When CaCu₂Zn₃ in P6/mmm is calculated with PBEsol, the resistivity at 300 K is 8.9 μΩ cm.

When Sc2RhIr in P4/mmm is calculated with r²SCAN, the resistivity at 300 K is 5.2 μΩ cm.

When BaPd2As2 in P4/mmm is calculated with r²SCAN, the resistivity at 300 K is 28.3 μΩ cm.

When CaPbPd₆ in Fm3̄m is calculated with PBEsol, the resistivity at 300 K is 25.1 μΩ cm.

When NiGa in P6/mmm is calculated with r²SCAN, the resistivity at 300 K is 7.0 μΩ cm.

When NaAlSn in P4/nmm is calculated with r²SCAN, the resistivity at 300 K is 81.3 μΩ cm.

We ran r²SCAN on Li7Pd2 in P-3m1 and found that its resistivity at 300 K is 14.5 μΩ cm.

When ZrRuSb in F-43m is calculated with PBEsol, the resistivity at 300 K is 55.8 μΩ cm.

We ran r²SCAN on H₂MgRh in P4/mmm and found that its resistivity at 300 K is 6.3 μΩ cm.

When CaPb in P4/mmm is calculated with PBEsol, the resistivity at 300 K is 15.8 μΩ cm.

When Li2ZnGe in P63/mmc is calculated with r²SCAN, the resistivity at 300 K is 27.5 μΩ cm.

When C₄TaTi₃ in Pm3̄m is calculated with PBEsol, the resistivity at 300 K is 13.4 μΩ cm.